DFT results

In4AlAs2Sb3 in R3m, (11-20) surface, 6.8 Å film; r2SCAN meta-GGA; γ_surf: 0.52 J m-2